{"compound": "CH₃C(CH)CHC(CH₂)CH₃* + O* → CH₃C(C)CHC(CH₂)CH₃* + OH* on Ru(0001)", "method": "optB88-vdW//rev-vdW-DF2", "remark": "not checked against measurements", "Δ_rE for separately adsorbed species [eV]": 0.30}
{"compound": "dissociation of adsorbed Mo(CH₂CHCHCH) into Mo* and CH₂CHCHCH* on Mo(110)", "method": "rev-vdW-DF2", "remark": "this method puts whole depositions too far uphill", "Δ_rE for separately adsorbed species [eV]": -0.06}
{"compound": "amorphous SiO₂ film surface with an areal OH density of 4.1/nm²", "system": "reaction O-H* + Ru(EtCp)2 → O-Ru(EtCp)* + EtCpH (Ru(EtCp)2 = bis(ethylcyclopentadienyl)ruthenium) at a full inhibitor layer of benzotriazole (bound by benzotriazole + OH* → C6H4N3* + H2O; 2.1 per nm²), A = 1.45 nm² per cell", "method": "r2SCAN+rVV10", "remark": "not checked against measurements; one patch of a glass that a learned potential made; the slab has a lower form", "final-state energy with products adsorbed, relative to reactants at infinite separation [eV]": 0.63}
{"compound": "reaction Al(CH3CH(CH2)CH3)(Cp)* → Al(Cp)* + CH3CH(CH2)CH3* on Al-terminated Al3Ti(110)", "method": "optB88-vdW//rev-vdW-DF2", "remark": "this method puts whole depositions too far uphill", "Δ_rE for separately adsorbed species [eV]": 0.07}
{"compound": "IrH(CO)₃* + H* → Ir(CO)₃* + H₂* on Ir(111)", "method": "RPBE//rev-vdW-DF2", "remark": "this method puts whole depositions too far uphill", "Δ_rE for separately adsorbed species [eV]": 0.63}